DFT results

1. CuInSn2SiN4 (Pm, No. 6): r2SCAN+rVV10 formation energy from the elements -0.2 eV atom⁻¹
2. Sn2O (tin oxide) (P4_2/mcm, No. 132): r2SCAN+rVV10 formation energy from the elements -0.8 eV atom⁻¹